DFT results

## rhombohedral AlCr2ScO6 (R3, no. 146), neutral native Sc interstitial (Sc(i)), 40-atom cell
MGGAC results
total spin moment ms of the cell: 20.99 μB
largest local spin magnetic moment μ_spin: 2.715 μB

## rhombohedral TlNa2SbI6 (R3, no. 146), Na-site Mg (Mg(Na)) (site 1 of 2), 1 in 8
GGA-PBEsol results
total spin moment ms of the cell: 0.999 μB
largest local spin magnetic moment μ_spin: 0.112 μB

## fluorite calcium fluoride, Ca-site Cu (Cu(Ca)), 1 in 8
r²SCAN results
total spin moment ms of the cell: 1 μB
largest local spin magnetic moment μ_spin: 0.796 μB

## Sc2Ga3Al3N8 (Pm), neutral N vacancy (next to 1 Al and 3 Sc), 32-atom cell
r²SCAN results
remark: doubtful: two programs disagree under PBEsol
total spin moment ms of the cell: 0.999 μB

## CrMoF6 (R-3), V substituting for Mo, 1 in 4
r²SCAN results
total spin moment ms of the cell: 23 μB
largest local spin magnetic moment μ_spin: 2.632 μB

## monoclinic VHfO4 (C2/m, no. 12), O-site N (N(O)) (site 1 of 4), 1 in 24
GGA-PBEsol results
total spin moment ms of the cell: 5 μB
largest local spin magnetic moment μ_spin: 0.744 μB

## YAlO3 (R-3c), neutral Al vacancy, 40-atom cell
r²SCAN results
total spin moment ms of the cell: 3 μB
largest local spin magnetic moment μ_spin: 0.318 μB

## tetragonal Sr2SnO4 (strontium orthostannate) (P42/ncm, no. 138), Sn-site Bi (Bi(Sn)), 1 in 4
HSE06 results
remark: doubtful
total spin moment ms of the cell: 0.500 μB
largest local spin magnetic moment μ_spin: 0.116 μB